DFT results

We ran DFT (r2SCAN) on Co on the Si site at the Σ9 (221)[1-10] symmetric tilt GB in CaF₂-type CoSi2 (2.36 solute atoms/nm²) (remark: a lower, rearranged form isn't counted) and found that its shortest Co-Si distance is 2.34 Å, its shortest Co-Co distance is 2.57 Å, its Bader charge of the Co solute is -0.15 e and its expansion normal to the boundary, relative to the clean one is -0.11 Å.